With r2SCAN meta-GGA, we obtain for Si replacing Al at the Σ7 (321) symmetric tilt boundary about [-111] in CsCl-type RuAl (one solute atom per 1.00 nm²) (remark: not checked against measurements) a segregation energy from a substitutional site in bulk RuAl (negative if bound) (most stable site) of -0.24 eV.